DFT results

| Crystal | Space group | System | Theory | Work function [eV] | experimental value |
|---|---|---|---|---|---|
| (100)-oriented GaAl2 surface | C2/m | 21.0 Å thick film | r2SCAN+D3(BJ) | 4.1 | - |
| (100)-oriented NdRh2Si2 surface | I4/mmm | 6.1 Å thick film | PBEsol | 4.1 | - |
| (010)-oriented ThWB4 surface | Cmmm | 9.6 Å thick film | r2SCAN+SOC | 3.1 | - |
| (100)-oriented Co3NiCu2 surface | C2/m | 4.1 Å thick film | LDA | 5.2 | - |
| cobalt monoboride (CoB) | Pnma | (010) facet, 6.1 Å thick film | PBEsol | 5.5 | - |
| V2RuFe | P4/mmm | (110) surface, 8.3 Å film | PBEsol | 4.8 | - |
| thallium(I) oxide (Tl2O) | - | neutral Tl vacancy (VTl) in a sheet, 36-atom supercell | LDA | 4.9 | - |
| (110)-oriented face-centered cubic cobalt surface | - | 7.5 Å thick film | r2SCAN | 4.5 | Co (fcc, Fm-3m): work function = 5 eV |